First-principles data

According to DFT-r2SCAN, the strontium palladium aluminum silicide Sr2Pd3AlSi4 [P-4m2] has a colour CIELAB (L*) of 76, a colour CIELAB (a*) of 3, a colour CIELAB (b*) of 17 and a colour CIELAB (C*) of 17.

According to DFT-r2SCAN, Nb6InAl intermetallic [Pm-3] has a colour CIELAB (L*) of 80, a colour CIELAB (a*) of 4, a colour CIELAB (b*) of 0.00 and a colour CIELAB (C*) of 4.

According to DFT-r2SCAN, Cu2Au3Al [Cmmm] has a colour CIELAB (L*) of 85, a colour CIELAB (a*) of 8, a colour CIELAB (b*) of 14 and a colour CIELAB (C*) of 16.

At the r2SCAN+rVV10 level, MgAuBi intermetallic [F-43m] shows a colour CIELAB (L*) of 74, a colour CIELAB (a*) of 0.00, a colour CIELAB (b*) of -7 and a colour CIELAB (C*) of 7.

According to DFT-r2SCAN, Ta4SiC2 [Cmcm] has a colour CIELAB (L*) of 79, a colour CIELAB (a*) of -2, a colour CIELAB (b*) of 5 and a colour CIELAB (C*) of 5.

At the DFT-r2SCAN level, Ta3Mo2Mn intermetallic [Cmmm] shows a colour CIELAB (L*) of 78, a colour CIELAB (a*) of 0.00, a colour CIELAB (b*) of -1 and a colour CIELAB (C*) of 1.

According to DFT-r2SCAN, Sc3NiIr2 intermetallic [Cmmm] has a colour CIELAB (L*) of 72, a colour CIELAB (a*) of 7, a colour CIELAB (b*) of 13 and a colour CIELAB (C*) of 15.

According to DFT-r2SCAN, MgNbRuIr intermetallic [F-43m] has a colour CIELAB (L*) of 78, a colour CIELAB (a*) of 5, a colour CIELAB (b*) of -5 and a colour CIELAB (C*) of 8.

According to DFT-r2SCAN, the strontium nickel arsenide SrNiAs2 [Cmcm] has a colour CIELAB (L*) of 73, a colour CIELAB (a*) of 2, a colour CIELAB (b*) of 8 and a colour CIELAB (C*) of 8.

At the DFT-r2SCAN level, Sc4IrPt5 [C2/m] shows a colour CIELAB (L*) of 78, a colour CIELAB (a*) of 0.00, a colour CIELAB (b*) of 8 and a colour CIELAB (C*) of 8.

According to DFT-r2SCAN, SrMg4Au2 [P42/mnm] has a colour CIELAB (L*) of 90, a colour CIELAB (a*) of -2, a colour CIELAB (b*) of 3 and a colour CIELAB (C*) of 3.

According to DFT-r2SCAN, ScTiNiCu intermetallic [F-43m] has a colour CIELAB (L*) of 67, a colour CIELAB (a*) of 13, a colour CIELAB (b*) of -4 and a colour CIELAB (C*) of 13.